At the r²SCAN level, the (10-14) surface of TaNbN3 (R-3) shows a surface energy σ of 1.61 J/m².

According to Boltzmann equation in r2SCAN+U, with Co's mass set to 27, rhombohedral CoAl3O6 (R3) (temperature: 300, grain: 20, mass of: Co, mass: 27.0) has a κl,avg (300 K, BTE, r2SCAN+U, mass of one element modified) of 37.62 W/(m K), a largest principal value of the r2SCAN+U BTE lattice thermal conductivity tensor at 300 K after mass substitution on one element of 39.40 W/(m K), a lattice thermal conductivity along the least conductive direction at 300 K (BTE, r2SCAN+U, atomic mass of one element modified) of 36.72 W/(m K), a lattice thermal conductivity anisotropy ratio κ_max/κ_min at 300 K (BTE, r2SCAN+U, one element's mass changed) of 1.07, an average isotopically pure lattice thermal conductivity at 300 K (BTE, r2SCAN+U, atomic mass of one element modified) of 37.67 W/(m K) and a mean relative phonon linewidth at 300 K (BTE, r2SCAN+U, one element's mass changed) of 0.50 %.

At the r²SCAN level, orthorhombic CsCuTe2S2 (P212121) shows a mass density of 4.43 g/cm^3, an energy relative to competing phases of 57 meV per atom and a cohesion energy of 2.99 eV/atom.

At the r2SCAN+rVV10 level, monoclinic HgIn4S6 (C2/m) shows a heat of formation of -0.60 eV/atom.

According to HSE06, trigonal LiInP (P-3m1) has a calculated Eg^dir of 1.27 eV, a calculated band gap including spin-orbit coupling of 0.99 eV, a mass density of 4.05 g/cm^3 and an energy relative to competing phases of 10 meV per atom.

At the r²SCAN level, monoclinic YCo3O6 (C2/c) shows a shear modulus of 95 GPa and an elastic modulus (E) of 240 GPa.

According to phonons alone in r2SCAN, at 300 K, hexagonal MgBeBN (P63/mmc) has an electron MFP at 300 K (r²SCAN, incl. SOC correction if any) of 11.0 nm and a phonon-limited electrical resistivity at 300 K of 47.82 uOhm cm.

According to r2SCAN+U, rhombohedral CsCuO2 (R-3) has a mass density of 4.68 g/cm^3.

According to r²SCAN, orthorhombic CdIn4Sn (Cmmm) has a mass density of 7.38 g/cm^3, a cohesion energy of 2.27 eV/atom and an electronic density of states at the Fermi level N(EF) of 0.41 per eV per atom.

According to r²SCAN, monoclinic TiV5N3 (Cm) has a majority-minus-minority spin polarisation of the current of 0.00 %, a lowest plasma frequency ωp along any direction of 3.12 eV, a highest Drude plasma frequency along any direction of 3.79 eV, an electron mean free path–resistivity product λρ_0 of 14.2 10⁻¹⁶ Ω m², a resistivity–mean free path product along the most favorable axis of 11.9 10⁻¹⁶ Ω m² and a resistivity × electron MFP, worst axis of 16.0 10⁻¹⁶ Ω m².

At the r²SCAN level, tetragonal MgB2 (I41/amd) shows a magnetic moment of 0.00 μ_B/atom.

According to r²SCAN, orthorhombic Cs2Co3NbS4 (C222) (wavelength: 633, thickness: 10) has an average C_abs/V of a small sphere in water (λ = 400–700 nm) of 11.9 μm² per μm³, an average C_abs/V of a small sphere in water (λ = 700–1350 nm) of 4.3 μm² per μm³ and a ⟨ε2^inter⟩ (λ = 800–2500 nm) of 5.9.

At the r²SCAN level, orthorhombic ScSnSbO6 (Cmmm) shows a V/N of 12.0 Å³ per atom.

At the r²SCAN level, the (210) surface of orthorhombic YTa2O5N (Pna21) shows a surface energy σ of 1.29 J/m².

According to G0W0 from r2SCAN, with spin-orbit coupling where it matters, averaged at 300 K, over all directions, rhombohedral MgZnSc3SbS8 (R3m) (start: r²SCAN, carriers: holes) has an avg. mh* at the G0W0 level of 0.72 m_e.

According to r2SCAN+rVV10, tetragonal LiBSe2 (P-4m2) has a shear modulus of 28 GPa and an elastic modulus (E) of 74 GPa.